## amorphous SiO2 with 4.1 OH/nm², reaction O-H* + Al(iBu)3 → O-Al(iBu)2* + isobutane (Al(iBu)3 = triisobutylaluminium) at a full inhibitor layer of (dimethylamino)trimethylsilane (bound by SiMe3(NMe2) + H* → SiC3H9* + C2H7N; 2.8 per nm²), 1.45 nm² surface unit cell
optB88-vdW//r2SCAN+rVV10 results
remark: not checked against measurements; one patch of a glass that a learned potential made; the slab has a lower form
saddle-point energy relative to the isolated reactants: 0.80 eV
activation barrier relative to the adsorbed state: 1.80 eV
inhibitor-induced shift in transition-state energy (inhibited minus uninhibited surface, each at its best site): 2.03 eV
final-state energy with products adsorbed, relative to reactants at infinite separation: -2.20 eV
energy of the separated products relative to the separated reactants: -1.62 eV

## pristine (100) surface of TiN, reaction [C2H2N3]* + Mo(CO)6 → [C2H2N3]Mo(CO)5* + CO at a full inhibitor layer of 1,2,4-triazole (bound by triazole → C2H2N3* + ½ H2; 5.6 per nm²), less one molecule per cell,, 1.78 nm² surface unit cell
optB88-vdW//r2SCAN+rVV10 results
remark: not checked against measurements; from a constrained structure, not a true saddle
saddle-point energy relative to the isolated reactants: 0.52 eV
activation barrier relative to the adsorbed state: 1.50 eV

## amorphous HfO2 with 6.7 OH/nm², reaction O-[C4H12NSi]* + MoO2Cl2 → O-MoOCl2(O[C4H12NSi])* at a full inhibitor layer of bis(dimethylamino)dimethylsilane (bound by SiMe2(NMe2)2 + H* → SiC4H12N* + C2H7N; 1.7 per nm²), 1.19 nm² surface unit cell
rev-vdW-DF2//r2SCAN+rVV10 results
remark: not checked against measurements; an unconfirmed saddle; one patch of a glass that a learned potential made
saddle-point energy relative to the isolated reactants: 0.93 eV
activation barrier relative to the adsorbed state: 2.29 eV

## Ru(0001), with a quarter layer of O in hcp hollows (2×2), reaction Ru(tmm)(CO)3 → C7H5O3Ru* + H* (by C-H scission, on the surface's metal atoms; Ru(tmm)(CO)3 = tricarbonyl(trimethylenemethane)ruthenium) at a full inhibitor layer of (dimethylamino)trimethylsilane (bound by SiMe3(NMe2) → SiC3H9* + C2H6N*; 1.1 per nm²), 1.76 nm² cell
r2SCAN+rVV10 results
remark: not checked against measurements; the inhibitors move aside, over an unknown barrier
saddle-point energy relative to the isolated reactants: -1.40 eV
activation barrier relative to the adsorbed state: 0.80 eV
inhibitor-induced shift in transition-state energy (inhibited minus uninhibited surface, each at its best site): 0.72 eV

## bare W(110), reaction ZrCp(NMe2)3 → Zr(C5H5)(NMe2)2* + NMe2* (ZrCp(NMe2)3 = (cyclopentadienyl)tris(dimethylamido)zirconium) at a full inhibitor layer of (dimethylamino)trimethylsilane (bound by SiMe3(NMe2) → SiC5H14N* + ½ H2; 2.0 per nm²), 1.48 nm² cell
rev-vdW-DF2//r2SCAN+rVV10 results
remark: not checked against measurements; an unconfirmed saddle; the inhibitors move aside, over an unknown barrier
saddle-point energy relative to the isolated reactants: 2.22 eV
activation barrier relative to the adsorbed state: 2.89 eV
inhibitor-induced shift in transition-state energy (inhibited minus uninhibited surface, each at its best site): 4.89 eV

## bare Cu(111), reaction [C6H12BO2]* + HfCl4 → Cl* + [C6H12BO2]HfCl3* at a full inhibitor layer of pinacolborane (bound by HBpin → BC6H12O2* + ½ H2; 2.7 per nm²), 1.48 nm² cell
optB88-vdW//r2SCAN+rVV10 results
remark: not checked against measurements; the top may be a constrained point on the way into the layer
saddle-point energy relative to the isolated reactants: 1.45 eV